## WC-type MoC, (11-20) facet, 4.3 Å thin film
PET-OMat-S (machine-learned potential) results
surface energy: 3.45 J/m2

## Mo6C5 in C2/m, (110) facet, 4.4 Å thin film
r2SCAN meta-GGA results
remark: doubtful: it includes the strain energy of another functional's geometry
surface energy: 2.25 J/m2

## bcc In, (110) facet, 7.9 Å thin film
GGA-PBE results
remark: doubtful: it includes the strain energy of another functional's geometry
surface energy: 0.24 J/m2
measured: In (I4/mmm): mean surface energy = 0.674 J/m² (high temperature, near melting point)

## MoAg in P21/m, (010) facet, 12.3 Å thin film
GGA-PBE results
remark: doubtful: it includes the strain energy of another functional's geometry
surface energy: 1.72 J/m2

## Sc2In2AlN5 in Imm2, (010) facet, 6.8 Å thin film
GGA-PBEsol results
surface energy: 1.01 J/m2

## TiNbO4 in I-4m2, (100) surface, 7.8 Å film
GGA-PBEsol results
surface energy: 0.67 J/m2

## Si3C in R3m, (11-20) facet, 16.5 Å thin film
r2SCAN meta-GGA results
surface energy: 0.81 J/m2

## Mg2Sc in P63/mmc, (10-10) facet, 11.1 Å thin film
PET-OMAD-S (machine-learned potential) results
surface energy: 0.85 J/m2

## Ga6AsP2Sb3 in P31m, (10-10) facet, 6.2 Å thin film
DFT-LDA results
remark: doubtful: it includes the strain energy of another functional's geometry
surface energy: 0.62 J/m2

## ZnGeN2 in R3m, (11-20) facet, 4.8 Å thin film
LDA+U results
remark: doubtful: it includes the strain energy of another functional's geometry
surface energy: 1.77 J/m2

## CuPt-ordered InGaAs2 in R3m, (11-20) surface, 4.2 Å film
GGA-PBE results
surface energy: 0.37 J/m2

## antifluorite Li2S, (110) facet, 10.1 Å thin film
PET-MAD-S 1.6 (machine-learned potential) results
surface energy: 0.61 J/m2

## In3NAs2 in I-4m2, (100) facet, 8.1 Å thin film
r2SCAN meta-GGA results
surface energy: 0.57 J/m2

## CoCu2 in Fm-3m, (110) facet, 5.9 Å thin film
GGA-PBE results
surface energy: 1.12 J/m2

## Ta5NbN6 in P-62m, (10-10) surface, 13.5 Å film
GGA-PBEsol results
surface energy: 3.52 J/m2

## CrB-type CaSi in Cmcm, (001) facet, 5.8 Å thin film
GGA-PBE results
surface energy: 0.95 J/m2

## ordered Hf0.6Zr0.4 in C2/m, (001) facet, 21.7 Å thin film
PET-OMat-S (machine-learned potential) results
surface energy: 1.84 J/m2

## Zn3STe2 in Cm, (010) surface, 6.3 Å film
Stillinger-Weber (force field) results
surface energy: 0.84 J/m2

## CaC2-II in C2/c, (010) surface, 8.2 Å film
GGA-PBE results
remark: doubtful: it includes the strain energy of another functional's geometry
surface energy: 0.82 J/m2

## ZrSiC2 in R3m, (11-20) facet, 8.2 Å thin film
SevenNet-0 (machine-learned potential) results
surface energy: 1.62 J/m2

## Sr4MgZnN4 in Cmmm, (100) facet, 10.8 Å thin film
PET-MAD-S 1.6+D3(BJ) (machine-learned potential) results
surface energy: 0.68 J/m2

## In3PAsSb in Imm2, (100) facet, 8.7 Å thin film
r2SCAN meta-GGA results
surface energy: 0.52 J/m2

## Zr2TiN3 in P-3m1, (10-10) facet, 8.2 Å thin film
GGA-PBEsol results
surface energy: 2.93 J/m2

## TlSbSn2O6 in Amm2, (010) facet, 8.6 Å thin film
PET-OMat-S (machine-learned potential) results
surface energy: 0.43 J/m2

## delta′-Ti2N in I41/amd, (110) facet, 4.4 Å thin film
GGA-PBE results
remark: doubtful: it includes the strain energy of another functional's geometry
surface energy: 2.72 J/m2

## NiCoB2 in P21/m, (001) facet, 5.3 Å thin film
PET-OMat-S (machine-learned potential) results
surface energy: 2.08 J/m2

## HgTe in I-4m2, (100) facet, 14.7 Å thin film
GGA-PBE results
remark: doubtful: it includes the strain energy of another functional's geometry
surface energy: 0.01 J/m2

## antifluorite Rb2S in Fm-3m, (111) surface, 18.1 Å film
PBE+D3 results
remark: doubtful: it includes the strain energy of another functional's geometry
surface energy: 0.28 J/m2

## SrGa4 in I4/mmm, (100) surface, 4.4 Å film
GGA-PBEsol results
surface energy: 0.83 J/m2

## Ga3ScAl2N6 in P31m, (10-10) facet, 9.8 Å thin film
PET-OMat-S (machine-learned potential) results
surface energy: 1.91 J/m2

## sinoite (Si2N2O), (110) facet, 18.8 Å thin film
PET-OMAD-S (machine-learned potential) results
surface energy: 1.92 J/m2

## In2SnSiO7 in Cm, (010) surface, 8.9 Å film
GGA-PBEsol results
surface energy: 1.03 J/m2